DFT results

delta-TiH2, (111) surface, 12.8 Å thick film by r2SCAN -> surface energy 1.35 J/m2
ZrSnS4 [P2/m], free-standing 2D crystal, 2L by PBE+D3(BJ) -> ionization energy 6.56 eV
InGaN2 [P3m1], (11-20) surface, 6.7 Å thick film by vdW-DF2 (remark: doubtful: it includes the strain energy of another functional's geometry) -> surface energy 1.22 J/m2
4H-Ag, (0001) surface, 16.5 Å thick film by MS2 (remark: doubtful: it includes the strain energy of another functional's geometry) -> surface energy 1.03 J/m2; vs expt.: Ag (Fm-3m): mean surface energy = 1.12 J/m² (polycrystal)